[PBEsol] ordered In₀.₁Ga₀.₁Al₀.₈As₀.₄Sb₀.₆ in Pm: polycrystalline longitudinal sound velocity = 4.669 km s⁻¹, polycrystalline shear wave velocity = 2.574 km s⁻¹, Debye temperature derived from elastic moduli = 284.3 K
[HSE06] Nb₃V₃CoRh in R3: polycrystalline longitudinal sound velocity = 6.521 km s⁻¹, polycrystalline shear wave velocity = 3.446 km s⁻¹, Debye temperature derived from elastic moduli = 469.8 K
[MACE-MPA-0 (machine-learned potential)] HfTiMoCo in F-43m: polycrystalline longitudinal sound velocity = 4.976 km s⁻¹, polycrystalline shear wave velocity = 2.618 km s⁻¹, Debye temperature derived from elastic moduli = 348.4 K
[rigid-ion Morse (force field)] Mg₆GeO₈ in Fm-3m: polycrystalline longitudinal sound velocity = 8.327 km s⁻¹, polycrystalline shear wave velocity = 4.774 km s⁻¹, Debye temperature derived from elastic moduli = 729.2 K
[PBEsol] Zr₆C₃N in C2: polycrystalline longitudinal sound velocity = 7.052 km s⁻¹, polycrystalline shear wave velocity = 4.184 km s⁻¹, Debye temperature derived from elastic moduli = 558.5 K
[PBEsol] Pt₄Ni₃PdAu₄Ga₄ in I4mm: polycrystalline longitudinal sound velocity = 4.184 km s⁻¹, polycrystalline shear wave velocity = 1.886 km s⁻¹, Debye temperature derived from elastic moduli = 261.2 K
[PBEsol] ordered Mg₂Si₀.₅Ge₀.₅O₄ in P3m1: polycrystalline longitudinal sound velocity = 7.489 km s⁻¹, polycrystalline shear wave velocity = 4.237 km s⁻¹, Debye temperature derived from elastic moduli = 635.4 K
[PBEsol] InAl2NP2 in Imm2: polycrystalline longitudinal sound velocity = 6.656 km s⁻¹, polycrystalline shear wave velocity = 3.622 km s⁻¹, Debye temperature derived from elastic moduli = 457.5 K
[PBEsol] InGa2Al2P5 in Cm: polycrystalline longitudinal sound velocity = 6.245 km s⁻¹, polycrystalline shear wave velocity = 3.519 km s⁻¹, Debye temperature derived from elastic moduli = 421.1 K
[MACE-MPA-0 (machine-learned potential)] ordered In₀.₇₅Al₀.₂₅P₀.₅Sb₀.₂₅As₀.₂₅ in Cm: polycrystalline longitudinal sound velocity = 4.478 km s⁻¹, polycrystalline shear wave velocity = 2.325 km s⁻¹, Debye temperature derived from elastic moduli = 255.7 K
[SevenNet-l3i5 (machine-learned potential)] cubic potassium metaniobate: polycrystalline longitudinal sound velocity = 8.336 km s⁻¹, polycrystalline shear wave velocity = 4.800 km s⁻¹, Debye temperature derived from elastic moduli = 668.9 K
[PBEsol] monoclinic tricobalt tetraselenide: polycrystalline longitudinal sound velocity = 4.922 km s⁻¹, polycrystalline shear wave velocity = 2.613 km s⁻¹, Debye temperature derived from elastic moduli = 350.2 K
[PBEsol] HfTaIr₆ in Fm-3m: polycrystalline longitudinal sound velocity = 5.345 km s⁻¹, polycrystalline shear wave velocity = 3.086 km s⁻¹, Debye temperature derived from elastic moduli = 414.9 K
[PBEsol] Pd7CuAu in Cm: polycrystalline longitudinal sound velocity = 4.604 km s⁻¹, polycrystalline shear wave velocity = 2.089 km s⁻¹, Debye temperature derived from elastic moduli = 287.6 K
[HSE06] H4NCl in P-43m: polycrystalline longitudinal sound velocity = 5.137 km s⁻¹, polycrystalline shear wave velocity = 2.862 km s⁻¹, Debye temperature derived from elastic moduli = 447.2 K; vs measured: H4NCl (solid, Pm-3m): Debye temperature 266 K
[r2SCAN] ordered In₀.₅Al₀.₅P₀.₂₅Sb₀.₂₅As₀.₅ in Cmm2: polycrystalline longitudinal sound velocity = 4.880 km s⁻¹, polycrystalline shear wave velocity = 2.728 km s⁻¹, Debye temperature derived from elastic moduli = 303.7 K
[SevenNet-0 (machine-learned potential)] double perovskite dicesium sodium yttrium hexachloride: polycrystalline longitudinal sound velocity = 3.138 km s⁻¹, polycrystalline shear wave velocity = 1.679 km s⁻¹, Debye temperature derived from elastic moduli = 174.9 K
[PBEsol] Ga4SiGeSe2 in I-4: polycrystalline longitudinal sound velocity = 4.694 km s⁻¹, polycrystalline shear wave velocity = 2.616 km s⁻¹, Debye temperature derived from elastic moduli = 302.4 K
[PBEsol] CuIrRu8Ni6 in C2/m: polycrystalline longitudinal sound velocity = 6.294 km s⁻¹, polycrystalline shear wave velocity = 3.428 km s⁻¹, Debye temperature derived from elastic moduli = 492.7 K
[PBEsol] Co3IrAlGa3 in Pmmm: polycrystalline longitudinal sound velocity = 5.600 km s⁻¹, polycrystalline shear wave velocity = 2.887 km s⁻¹, Debye temperature derived from elastic moduli = 419.5 K
[N12] Ba₄O₃ in P-43m: polycrystalline longitudinal sound velocity = 3.250 km s⁻¹, polycrystalline shear wave velocity = 1.508 km s⁻¹, Debye temperature derived from elastic moduli = 160.9 K
[r2SCAN] Co₂Pt₃ in Fmmm: polycrystalline longitudinal sound velocity = 4.646 km s⁻¹, polycrystalline shear wave velocity = 2.405 km s⁻¹, Debye temperature derived from elastic moduli = 334.6 K
[PET-OMat-S (machine-learned potential)] Ru2GeSi in Fm-3m: polycrystalline longitudinal sound velocity = 6.109 km s⁻¹, polycrystalline shear wave velocity = 3.176 km s⁻¹, Debye temperature derived from elastic moduli = 446.6 K
[SOGGA11] B3 aluminum monophosphide: polycrystalline longitudinal sound velocity = 7.755 km s⁻¹, polycrystalline shear wave velocity = 4.114 km s⁻¹, Debye temperature derived from elastic moduli = 501.2 K; vs measured: Debye temperature 687 K (300 K)
[MACE-MPA-0 (machine-learned potential)] La₃CSb in Pm-3m: polycrystalline longitudinal sound velocity = 3.630 km s⁻¹, polycrystalline shear wave velocity = 1.904 km s⁻¹, Debye temperature derived from elastic moduli = 211.4 K
[PET-OMat-S (machine-learned potential)] SnGeSi14C4 in Pm: polycrystalline longitudinal sound velocity = 7.721 km s⁻¹, polycrystalline shear wave velocity = 4.549 km s⁻¹, Debye temperature derived from elastic moduli = 583.7 K
[PBEsol] CsRbCdNiF₆ in F-43m (remark: not the ground state): polycrystalline longitudinal sound velocity = 4.624 km s⁻¹, polycrystalline shear wave velocity = 2.453 km s⁻¹, Debye temperature derived from elastic moduli = 327.7 K
[PBEsol] ZrNbIr10 in C2/m: polycrystalline longitudinal sound velocity = 5.508 km s⁻¹, polycrystalline shear wave velocity = 3.179 km s⁻¹, Debye temperature derived from elastic moduli = 429.3 K
[PBEsol] Co₂AgAl in P3m1: polycrystalline longitudinal sound velocity = 5.349 km s⁻¹, polycrystalline shear wave velocity = 2.662 km s⁻¹, Debye temperature derived from elastic moduli = 377.5 K
[PBEsol] EuZn₂Si₂ in Fmmm: polycrystalline longitudinal sound velocity = 4.605 km s⁻¹, polycrystalline shear wave velocity = 2.539 km s⁻¹, Debye temperature derived from elastic moduli = 324.7 K
[r2SCAN] Be3ZnTe2S2 in Cmm2: polycrystalline longitudinal sound velocity = 5.482 km s⁻¹, polycrystalline shear wave velocity = 3.205 km s⁻¹, Debye temperature derived from elastic moduli = 392.3 K
[SevenNet-l3i5 (machine-learned potential)] Cs₂AgRhF₆ in Fm-3m: polycrystalline longitudinal sound velocity = 3.024 km s⁻¹, polycrystalline shear wave velocity = 1.188 km s⁻¹, Debye temperature derived from elastic moduli = 152.0 K